Simulation summary

fergusonite YNbO4, at 5 gigapascals / DFT (r2SCAN) / enthalpy relative to the P-4m2 structure: -227.7 meV/atom